First-principles data

## CeLi3S3 (R-3)
r²SCAN results
electric field gradient (EFG) V_zz at lithium nuclei: -0.039 ×10²¹ V/m²
Li-site field-gradient asymmetry parameter: 0.42
magnitude of the Li quadrupole coupling constant: 0.038 MHz
frequency of the uppermost Li NQR line: 0.019 MHz
electric field gradient (EFG) V_zz at sulfur nuclei: 1.48 ×10²¹ V/m²
S-site field-gradient asymmetry parameter: 0.43

## V2FePtN (P4/mmm)
r²SCAN results
electric field gradient (EFG) V_zz at vanadium nuclei: -6.10 ×10²¹ V/m²
V-site field-gradient asymmetry parameter: 0.47
magnitude of the V quadrupole coupling constant: 7.67 MHz
frequency of the uppermost V NQR line: 1.60 MHz
electric field gradient (EFG) V_zz at iron nuclei: -2.95 ×10²¹ V/m²
Fe-site field-gradient asymmetry parameter: 0.00

## F12K2MgPd3 (C2/m)
r²SCAN results
electric field gradient (EFG) V_zz at potassium nuclei: 0.57 ×10²¹ V/m²
K-site field-gradient asymmetry parameter: 0.38
magnitude of the K quadrupole coupling constant: 0.828 MHz
frequency of the uppermost K NQR line: 0.424 MHz
electric field gradient (EFG) V_zz at magnesium nuclei: 0.96 ×10²¹ V/m²
Mg-site field-gradient asymmetry parameter: 0.26

## BMgNaO3 (C2/c)
r²SCAN results
electric field gradient (EFG) V_zz at sodium nuclei: 1.38 ×10²¹ V/m²
Na-site field-gradient asymmetry parameter: 0.15
magnitude of the Na quadrupole coupling constant: 3.48 MHz
frequency of the uppermost Na NQR line: 1.75 MHz
electric field gradient (EFG) V_zz at magnesium nuclei: -0.66 ×10²¹ V/m²
Mg-site field-gradient asymmetry parameter: 0.73

## Ca2NiRh3Si4 (P-4m2)
r²SCAN results
electric field gradient (EFG) V_zz at calcium nuclei: 1.42 ×10²¹ V/m²
Ca-site field-gradient asymmetry parameter: 0.11
magnitude of the Ca quadrupole coupling constant: 1.40 MHz
frequency of the uppermost Ca NQR line: 0.300 MHz
electric field gradient (EFG) V_zz at nickel nuclei: -0.73 ×10²¹ V/m²
Ni-site field-gradient asymmetry parameter: 0.00

## CrMnO6Ti (P4_2nm)
r2SCAN+U results
electric field gradient (EFG) V_zz at manganese nuclei: 1.14 ×10²¹ V/m²
Mn-site field-gradient asymmetry parameter: 0.06
magnitude of the Mn quadrupole coupling constant: 9.06 MHz
frequency of the uppermost Mn NQR line: 2.72 MHz
electric field gradient (EFG) V_zz at chromium nuclei: -8.71 ×10²¹ V/m²
Cr-site field-gradient asymmetry parameter: 0.22

## CuS2Sc4 (Cmcm)
r²SCAN results
electric field gradient (EFG) V_zz at copper nuclei: -3.90 ×10²¹ V/m²
Cu-site field-gradient asymmetry parameter: 0.07
magnitude of the Cu quadrupole coupling constant: 20.7 MHz
frequency of the uppermost Cu NQR line: 10.4 MHz
electric field gradient (EFG) V_zz at sulfur nuclei: -0.14 ×10²¹ V/m²
S-site field-gradient asymmetry parameter: 0.26

## SrMg2CrN4 (Pmn21)
r²SCAN results
electric field gradient (EFG) V_zz at strontium nuclei: 4.78 ×10²¹ V/m²
Sr-site field-gradient asymmetry parameter: 0.17
magnitude of the Sr quadrupole coupling constant: 35.3 MHz
frequency of the uppermost Sr NQR line: 5.87 MHz
electric field gradient (EFG) V_zz at magnesium nuclei: 1.14 ×10²¹ V/m²
Mg-site field-gradient asymmetry parameter: 0.44

## Hf5NSi3 (P6_3/mcm)
r²SCAN results
electric field gradient (EFG) V_zz at silicon nuclei: 3.72 ×10²¹ V/m²
Si-site field-gradient asymmetry parameter: 0.72
electric field gradient (EFG) V_zz at nitrogen nuclei: -1.52 ×10²¹ V/m²
N-site field-gradient asymmetry parameter: 0.00
magnitude of the N quadrupole coupling constant: 0.753 MHz
frequency of the uppermost N NQR line: 0.565 MHz

## K3LaO6Sb2 (P-3m1)
r²SCAN results
electric field gradient (EFG) V_zz at lanthanum nuclei: -4.56 ×10²¹ V/m²
La-site field-gradient asymmetry parameter: 0.00
magnitude of the La quadrupole coupling constant: 22.7 MHz
frequency of the uppermost La NQR line: 4.86 MHz
electric field gradient (EFG) V_zz at antimony nuclei: -31.7 ×10²¹ V/m²
Sb-site field-gradient asymmetry parameter: 0.00

## IrNb2V (P4_2/mmc)
r²SCAN results
electric field gradient (EFG) V_zz at niobium nuclei: 11.6 ×10²¹ V/m²
Nb-site field-gradient asymmetry parameter: 0.21
magnitude of the Nb quadrupole coupling constant: 89.5 MHz
frequency of the uppermost Nb NQR line: 14.9 MHz
electric field gradient (EFG) V_zz at vanadium nuclei: -1.13 ×10²¹ V/m²
V-site field-gradient asymmetry parameter: 0.00

## Ac2CIN3 (Cmmm)
r²SCAN results
electric field gradient (EFG) V_zz at carbon nuclei: -3.96 ×10²¹ V/m²
C-site field-gradient asymmetry parameter: 0.04
electric field gradient (EFG) V_zz at iodine nuclei: 3.04 ×10²¹ V/m²
I-site field-gradient asymmetry parameter: 0.31
magnitude of the I quadrupole coupling constant: 50.6 MHz
frequency of the uppermost I NQR line: 14.9 MHz

## SnH6C2OSF2 (P-1)
r2SCAN+rVV10 results
electric field gradient (EFG) V_zz at sulfur nuclei: -20.9 ×10²¹ V/m²
S-site field-gradient asymmetry parameter: 0.45
magnitude of the S quadrupole coupling constant: 35.0 MHz
frequency of the uppermost S NQR line: 18.1 MHz

## CrMnN2 (I-42d)
r²SCAN results
electric field gradient (EFG) V_zz at manganese nuclei: 1.40 ×10²¹ V/m²
Mn-site field-gradient asymmetry parameter: 0.00
magnitude of the Mn quadrupole coupling constant: 11.2 MHz
frequency of the uppermost Mn NQR line: 3.36 MHz
electric field gradient (EFG) V_zz at chromium nuclei: -1.51 ×10²¹ V/m²
Cr-site field-gradient asymmetry parameter: 0.00

## AgAl7 (P-1)
r²SCAN results
electric field gradient (EFG) V_zz at silver nuclei: -0.59 ×10²¹ V/m²
Ag-site field-gradient asymmetry parameter: 0.29

## K2PuSnTe4 (P2/m)
r2SCAN+rVV10 results
electric field gradient (EFG) V_zz at tin nuclei: 2.25 ×10²¹ V/m²
Sn-site field-gradient asymmetry parameter: 0.04

## V-phase AlSc2Si2
r²SCAN results
electric field gradient (EFG) V_zz at scandium nuclei: 1.86 ×10²¹ V/m²
Sc-site field-gradient asymmetry parameter: 0.58
magnitude of the Sc quadrupole coupling constant: 9.89 MHz
frequency of the uppermost Sc NQR line: 2.05 MHz
electric field gradient (EFG) V_zz at aluminum nuclei: -0.38 ×10²¹ V/m²
Al-site field-gradient asymmetry parameter: 0.00

## CoMnO6Sr2 (I4/mmm)
r2SCAN+U results
electric field gradient (EFG) V_zz at strontium nuclei: -1.06 ×10²¹ V/m²
Sr-site field-gradient asymmetry parameter: 0.00
magnitude of the Sr quadrupole coupling constant: 7.81 MHz
frequency of the uppermost Sr NQR line: 1.30 MHz
electric field gradient (EFG) V_zz at cobalt nuclei: 14.9 ×10²¹ V/m²
Co-site field-gradient asymmetry parameter: 0.00

## B2CCeRh2 (I4/mmm)
r²SCAN results
electric field gradient (EFG) V_zz at rhodium nuclei: 17.1 ×10²¹ V/m²
Rh-site field-gradient asymmetry parameter: 0.00
electric field gradient (EFG) V_zz at boron nuclei: -1.40 ×10²¹ V/m²
B-site field-gradient asymmetry parameter: 0.00
magnitude of the B quadrupole coupling constant: 1.37 MHz
frequency of the uppermost B NQR line: 0.685 MHz

## CuNbPd4 (C2/m)
r²SCAN results
electric field gradient (EFG) V_zz at niobium nuclei: 3.83 ×10²¹ V/m²
Nb-site field-gradient asymmetry parameter: 0.37
magnitude of the Nb quadrupole coupling constant: 29.7 MHz
frequency of the uppermost Nb NQR line: 4.89 MHz
electric field gradient (EFG) V_zz at copper nuclei: 4.42 ×10²¹ V/m²
Cu-site field-gradient asymmetry parameter: 0.15

## FIPu (P4/nmm)
r2SCAN+rVV10 results
electric field gradient (EFG) V_zz at iodine nuclei: -3.78 ×10²¹ V/m²
I-site field-gradient asymmetry parameter: 0.00
magnitude of the I quadrupole coupling constant: 62.9 MHz
frequency of the uppermost I NQR line: 18.9 MHz
electric field gradient (EFG) V_zz at fluorine nuclei: -0.89 ×10²¹ V/m²
F-site field-gradient asymmetry parameter: 0.00

## Ni4P4Ta5 (I4/m)
r²SCAN results
electric field gradient (EFG) V_zz at nickel nuclei: -2.54 ×10²¹ V/m²
Ni-site field-gradient asymmetry parameter: 0.38
magnitude of the Ni quadrupole coupling constant: 9.95 MHz
frequency of the uppermost Ni NQR line: 5.09 MHz
electric field gradient (EFG) V_zz at phosphorus nuclei: 1.41 ×10²¹ V/m²
P-site field-gradient asymmetry parameter: 0.94

## SrAlCmO4 (I4mm)
r²SCAN results
electric field gradient (EFG) V_zz at strontium nuclei: -3.65 ×10²¹ V/m²
Sr-site field-gradient asymmetry parameter: 0.00
magnitude of the Sr quadrupole coupling constant: 26.9 MHz
frequency of the uppermost Sr NQR line: 4.49 MHz
electric field gradient (EFG) V_zz at aluminum nuclei: 1.44 ×10²¹ V/m²
Al-site field-gradient asymmetry parameter: 0.00

## Ca2Ir3Ga (R-3m)
r²SCAN results
electric field gradient (EFG) V_zz at calcium nuclei: -0.75 ×10²¹ V/m²
Ca-site field-gradient asymmetry parameter: 0.00
magnitude of the Ca quadrupole coupling constant: 0.743 MHz
frequency of the uppermost Ca NQR line: 0.159 MHz
electric field gradient (EFG) V_zz at gallium nuclei: -8.25 ×10²¹ V/m²
Ga-site field-gradient asymmetry parameter: 0.00

## InSe8Zr4 (R-3m)
r2SCAN+rVV10 results
electric field gradient (EFG) V_zz at indium nuclei: -2.35 ×10²¹ V/m²
In-site field-gradient asymmetry parameter: 0.00
magnitude of the In quadrupole coupling constant: 43.9 MHz
frequency of the uppermost In NQR line: 7.32 MHz

## CaCu2O7Sr2Tl (P4/mmm)
r²SCAN results
electric field gradient (EFG) V_zz at calcium nuclei: -2.33 ×10²¹ V/m²
Ca-site field-gradient asymmetry parameter: 0.00
magnitude of the Ca quadrupole coupling constant: 2.29 MHz
frequency of the uppermost Ca NQR line: 0.492 MHz
electric field gradient (EFG) V_zz at copper nuclei: -9.33 ×10²¹ V/m²
Cu-site field-gradient asymmetry parameter: 0.00

## GaIrO5Sr (C2/c)
r²SCAN results
electric field gradient (EFG) V_zz at strontium nuclei: 11.4 ×10²¹ V/m²
Sr-site field-gradient asymmetry parameter: 0.01
magnitude of the Sr quadrupole coupling constant: 83.8 MHz
frequency of the uppermost Sr NQR line: 14.0 MHz
electric field gradient (EFG) V_zz at gallium nuclei: 4.78 ×10²¹ V/m²
Ga-site field-gradient asymmetry parameter: 0.48

## La6PdPt2Ru (R3)
r²SCAN results
electric field gradient (EFG) V_zz at ruthenium nuclei: -4.16 ×10²¹ V/m²
Ru-site field-gradient asymmetry parameter: 0.00
magnitude of the Ru quadrupole coupling constant: 46.2 MHz
frequency of the uppermost Ru NQR line: 13.9 MHz
electric field gradient (EFG) V_zz at palladium nuclei: -6.31 ×10²¹ V/m²
Pd-site field-gradient asymmetry parameter: 0.00

## RuSi2TiY (I-4m2)
r²SCAN results
electric field gradient (EFG) V_zz at yttrium nuclei: -4.53 ×10²¹ V/m²
Y-site field-gradient asymmetry parameter: 0.00
electric field gradient (EFG) V_zz at titanium nuclei: 2.67 ×10²¹ V/m²
Ti-site field-gradient asymmetry parameter: 0.00
magnitude of the Ti quadrupole coupling constant: 15.9 MHz
frequency of the uppermost Ti NQR line: 3.42 MHz

## ScRhAgAu (Pmmm)
r²SCAN results
electric field gradient (EFG) V_zz at scandium nuclei: -1.50 ×10²¹ V/m²
Sc-site field-gradient asymmetry parameter: 0.76
magnitude of the Sc quadrupole coupling constant: 7.97 MHz
frequency of the uppermost Sc NQR line: 1.60 MHz
electric field gradient (EFG) V_zz at rhodium nuclei: -8.20 ×10²¹ V/m²
Rh-site field-gradient asymmetry parameter: 0.27

## AuPd6Ti (P4/mmm)
r²SCAN results
electric field gradient (EFG) V_zz at titanium nuclei: -1.80 ×10²¹ V/m²
Ti-site field-gradient asymmetry parameter: 0.00
magnitude of the Ti quadrupole coupling constant: 10.8 MHz
frequency of the uppermost Ti NQR line: 2.31 MHz

## B2Ir5Mn2Si (P4/mbm)
r²SCAN results
electric field gradient (EFG) V_zz at manganese nuclei: 2.01 ×10²¹ V/m²
Mn-site field-gradient asymmetry parameter: 0.99
magnitude of the Mn quadrupole coupling constant: 16.0 MHz
frequency of the uppermost Mn NQR line: 4.24 MHz
electric field gradient (EFG) V_zz at silicon nuclei: 2.95 ×10²¹ V/m²
Si-site field-gradient asymmetry parameter: 0.00